DFT results

compound & system & theory & remark & ΔE$_B$(O 1s) with respect to the pristine-film O average [eV] \\
\hline
a-InGaZnO$_4$ cooled at a rate of 270 × 10¹² K/s & O atom (neighbours Ga at 1.82 Å (which has 4 O), Ga at 1.86 Å (4 O), Zn at 1.98 Å (5 O); 3.28 Å from the defect) at an O vacancy (charge 0; the missing O was bonded to 2 In and 2 Zn; nearest metals In at 1.4 Å, Zn at 2.0 Å, Zn at 2.0 Å, Zn at 3.3 Å and Ga at 3.3 Å) & HSE06 ΔSCF on r2SCAN geometries & not checked against measurements; a learned potential made the glass; the structure isn't a minimum in HSE06; includes a lasting rearrangement of the glass & 0.04 \\